r2SCAN + Boltzmann transport run on hcp Ru(10-10) roughened by 0.5 monolayer of its own atoms on random lattice sites and then with 7.6 O atoms per nm², deposited at random and annealed, mean of 2 samples, cut with its top layer 0.78 Å above the next, 92 Å² surface cell (remark: this method missed its lab check) finished: complement of the specularity parameter, 1 - p (0 for specular scattering) = 0.830, one surface's contribution to (ρ − ρ0)d in a thick film, averaged over all current directions = 5.61 μΩ cm nm, resistivity size-effect coefficient per surface, Δρ × t, thick-film limit, transport along [1-210] = 7.69 μΩ cm nm, resistivity size-effect coefficient per surface, Δρ × t, thick-film limit, transport along [0001] = 3.55 μΩ cm nm
LAK + Boltzmann transport run on N/Rh(111) (fcc Rh) at 8.0 N atoms/nm² after random deposition and annealing, average of 2 samples, 100 Å² surface supercell (remark: the same calculation in r2SCAN missed its lab check) finished: complement of the specularity parameter, 1 - p (0 for specular scattering) = 0.806, one surface's contribution to (ρ − ρ0)d in a thick film = 4.17 μΩ cm nm
r2SCAN + Boltzmann transport run on Si-terminated MnP-type NiSi(001) with 7.8 O atoms per nm², deposited at random and annealed, average of 2 samples, as-cut top layer 0.59 Å above the next (Ni) layer, surface cell area 103 Å² (remark: this method missed its lab check on pure metals; the bare face reconstructs in this cell) finished: complement of the specularity parameter, 1 - p (0 for specular scattering) = 0.601, one surface's contribution to (ρ − ρ0)d in a thick film, averaged over all current directions = 10.62 μΩ cm nm, resistivity size-effect coefficient per surface, Δρ × t, thick-film limit, transport along [010] = 15.71 μΩ cm nm, resistivity size-effect coefficient per surface, Δρ × t, thick-film limit, transport along [100] = 5.61 μΩ cm nm
r2SCAN + Boltzmann transport run on body-centred cubic molybdenum (100) surface carrying one aluminum adatom per surface cell, surface area per cell: 159 Å² (remark: this method missed its lab check; the bare face reconstructs in this cell) finished: complement of the specularity parameter, 1 - p (0 for specular scattering) = 0.744, one surface's contribution to (ρ − ρ0)d in a thick film = 9.52 μΩ cm nm, diffuse scattering cross section per defect = 17.6 Å², rise in ρd above the clean-surface value, normalised to one defect per nm² = 2.25 μΩ cm nm
PBEsol with spin–orbit coupling + Boltzmann transport run on bcc W(110) with 15.8 O atoms per nm², deposited at random and annealed, mean of 2 samples, 114 Å² surface cell (remark: the same calculation in r2SCAN missed its lab check) finished: complement of the specularity parameter, 1 - p (0 for specular scattering) = 0.530, one surface's contribution to (ρ − ρ0)d in a thick film, averaged over all current directions = 8.35 μΩ cm nm, resistivity size-effect coefficient per surface, Δρ × t, thick-film limit, transport along [001] = 9.60 μΩ cm nm, resistivity size-effect coefficient per surface, Δρ × t, thick-film limit, transport along [1-10] = 7.11 μΩ cm nm
PBEsol + Boltzmann transport run on Pnma Rh2Si(010) with one adsorbed O atom per cell, 80 Å² surface cell (remark: the same calculation in r2SCAN missed its lab check on pure metals; a wider cell would probably scatter more) finished: complement of the specularity parameter, 1 - p (0 for specular scattering) = 0.650, one surface's contribution to (ρ − ρ0)d in a thick film, averaged over all current directions = 14.77 μΩ cm nm, resistivity size-effect coefficient per surface, Δρ × t, thick-film limit, transport along [100] = 19.97 μΩ cm nm, resistivity size-effect coefficient per surface, Δρ × t, thick-film limit, transport along [001] = 9.59 μΩ cm nm, diffuse scattering cross section per defect = 17.4 Å², rise in ρd above the clean-surface value, normalised to one defect per nm² = 3.95 μΩ cm nm
PBEsol + Boltzmann transport run on fcc-Cu(110) + 1 O adatom/cell, surface area per cell: 108 Å² (remark: the same calculation in r2SCAN missed its lab check) finished: complement of the specularity parameter, 1 - p (0 for specular scattering) = 0.395, one surface's contribution to (ρ − ρ0)d in a thick film, averaged over all current directions = 5.18 μΩ cm nm, resistivity size-effect coefficient per surface, Δρ × t, thick-film limit, transport along [1-10] = 4.41 μΩ cm nm, resistivity size-effect coefficient per surface, Δρ × t, thick-film limit, transport along [001] = 5.95 μΩ cm nm, diffuse scattering cross section per defect = 30.7 Å², rise in ρd above the clean-surface value, normalised to one defect per nm² = 4.03 μΩ cm nm
PBEsol with spin–orbit coupling + Boltzmann transport run on fcc-Ir(100) + 1 Ru adatom/cell, surface area per cell: 118 Å² (remark: the same calculation in r2SCAN missed its lab check) finished: complement of the specularity parameter, 1 - p (0 for specular scattering) = 0.553, one surface's contribution to (ρ − ρ0)d in a thick film = 4.25 μΩ cm nm, diffuse scattering cross section per defect = 33.6 Å², rise in ρd above the clean-surface value, normalised to one defect per nm² = 2.58 μΩ cm nm
r2SCAN + Boltzmann transport run on Al-terminated θ-CuAl2(110) with one adsorbed Al atom per cell, cut with its top layer 1.35 Å above the next (Al) layer, termination variant 1, 163 Å² surface cell (remark: this method missed its lab check on pure metals) finished: complement of the specularity parameter, 1 - p (0 for specular scattering) = 0.481, one surface's contribution to (ρ − ρ0)d in a thick film, averaged over all current directions = 6.29 μΩ cm nm, resistivity size-effect coefficient per surface, Δρ × t, thick-film limit, transport along [001] = 5.40 μΩ cm nm, resistivity size-effect coefficient per surface, Δρ × t, thick-film limit, transport along [1-10] = 7.19 μΩ cm nm, diffuse scattering cross section per defect = 15.4 Å², rise in ρd above the clean-surface value, normalised to one defect per nm² = 2.01 μΩ cm nm
LAK + Boltzmann transport run on CsCl-type RuAl(110) + 1 adsorbed S atom per cell, surface area per cell: 101 Å² (remark: the same calculation in r2SCAN missed its lab check on pure metals) finished: complement of the specularity parameter, 1 - p (0 for specular scattering) = 0.600, one surface's contribution to (ρ − ρ0)d in a thick film, averaged over all current directions = 6.57 μΩ cm nm, resistivity size-effect coefficient per surface, Δρ × t, thick-film limit, transport along [001] = 2.44 μΩ cm nm, resistivity size-effect coefficient per surface, Δρ × t, thick-film limit, transport along [1-10] = 10.70 μΩ cm nm, diffuse scattering cross section per defect = 19.3 Å², rise in ρd above the clean-surface value, normalised to one defect per nm² = 2.11 μΩ cm nm
LAK + Boltzmann transport run on bcc Mo(110) under a thin melt-quenched MoO3 layer, layer of 43 atoms per nm², mean of 2 samples, 112 Å² surface cell (remark: the same calculation in r2SCAN missed its lab check; a learned potential made the layer; a lower electronic state was found but not used) finished: complement of the specularity parameter, 1 - p (0 for specular scattering) = 0.597, one surface's contribution to (ρ − ρ0)d in a thick film, averaged over all current directions = 6.50 μΩ cm nm, resistivity size-effect coefficient per surface, Δρ × t, thick-film limit, transport along [001] = 8.32 μΩ cm nm, resistivity size-effect coefficient per surface, Δρ × t, thick-film limit, transport along [1-10] = 4.68 μΩ cm nm
r2SCAN + Boltzmann transport run on Pd2Si(11-20)-Pd (Fe2P prototype), flat clean surface, as-cut spacing of 0.69 Å from the top layer to the (Si) layer below, primitive surface cell (remark: this method missed its lab check on pure metals) finished: complement of the specularity parameter, 1 - p (0 for specular scattering) = 0.256, one surface's contribution to (ρ − ρ0)d in a thick film, averaged over all current directions = 8.38 μΩ cm nm, resistivity size-effect coefficient per surface, Δρ × t, thick-film limit, transport along [0001] = 5.97 μΩ cm nm, resistivity size-effect coefficient per surface, Δρ × t, thick-film limit, transport along [1-100] = 10.80 μΩ cm nm, fraction of drift momentum lost in electron scattering, 1 - p, before relaxation (0 if specular) = 0.274, fully diffuse value of one surface's contribution to (ρ − ρ0)d in a thick film = 32.79 μΩ cm nm
PBEsol + Boltzmann transport run on Si-terminated fluorite NiSi2(111) under a thin melt-quenched Ru layer, overlayer of 30 atoms/nm², averaged over 2 samples, substrate cut with its top layer 0.78 Å above the next (Ni) layer, surface cell area 151 Å² (remark: the same calculation in r2SCAN missed its lab check on pure metals; a learned potential made the layer; so thin a layer can crystallize, which makes the result depend on the cell) finished: complement of the specularity parameter, 1 - p (0 for specular scattering) = 0.740, one surface's contribution to (ρ − ρ0)d in a thick film = 20.97 μΩ cm nm
r2SCAN + Boltzmann transport run on fcc Rh(100) under a thin melt-quenched TaN layer, layer of 43 atoms per nm², mean of 2 samples, 116 Å² surface cell (remark: this method missed its lab check; a learned potential made the layer) finished: complement of the specularity parameter, 1 - p (0 for specular scattering) = 0.769, one surface's contribution to (ρ − ρ0)d in a thick film = 5.12 μΩ cm nm
r2SCAN + Boltzmann transport run on MnP-type PdSi(010) + 1 adsorbed H atom per cell, surface area per cell: 137 Å² (remark: this method missed its lab check on pure metals) finished: complement of the specularity parameter, 1 - p (0 for specular scattering) = 0.636, one surface's contribution to (ρ − ρ0)d in a thick film, averaged over all current directions = 14.62 μΩ cm nm, resistivity size-effect coefficient per surface, Δρ × t, thick-film limit, transport along [100] = 12.09 μΩ cm nm, resistivity size-effect coefficient per surface, Δρ × t, thick-film limit, transport along [001] = 17.15 μΩ cm nm, diffuse scattering cross section per defect = 25.7 Å², rise in ρd above the clean-surface value, normalised to one defect per nm² = 5.92 μΩ cm nm
LAK + Boltzmann transport run on fluorite-structured CoSi2(111)-Si surface with 1 Al adatom/cell, (Co) subsurface layer 0.77 Å below the top layer as cut, in-plane cell area 147 Å² (remark: the same calculation in r2SCAN missed its lab check on pure metals) finished: complement of the specularity parameter, 1 - p (0 for specular scattering) = 0.379, one surface's contribution to (ρ − ρ0)d in a thick film = 7.23 μΩ cm nm, diffuse scattering cross section per defect = 12.0 Å², rise in ρd above the clean-surface value, normalised to one defect per nm² = 2.28 μΩ cm nm